formula, space group, method, remark, enthalpy of formation [eV/atom]
Ta2Mo3C2N3, P3m1, MACE-MPA-0 (machine-learned potential), -, -0.42
HfIrSi₅, #123, r²SCAN, -, 0.01
YRhH₆, #166, RPA@r2SCAN, -, -0.37
Ga₄Al₄P₅As₃, #25, BLYP, doubtful: it includes the strain energy of another functional's geometry, -0.59